{"compound": "a shorted capacitor of polar (Pca21) HfO2 (001) between Au(111) electrodes", "system": "8 cation planes thick, fcc Au strained to fit the film, abrupt single-domain model, polarization counted from cubic fluorite", "method": "PBEsol on r2SCAN+rVV10 geometries", "remark": "the same calculation in HSE06 missed its lab check; an electrode reconstructed", "E_F − E_V at the interface that the polarisation points towards [eV]": 1.46}
{"compound": "ferroelectric o-phase (Pca21) Hf0.5Zr0.5O2 (001) layer between two grounded Rh (111) contacts", "system": "8 cation planes thick, ordered alloy, fcc Rh strained to fit the film, abrupt single-domain model, polarization counted from cubic fluorite", "method": "PBEsol with a finer k-mesh on r2SCAN+rVV10 geometries", "remark": "the same calculation in HSE06 missed its lab check; the electrode is strained by up to 5.4%", "E_F − E_V at the interface that the polarisation points towards [eV]": 1.57}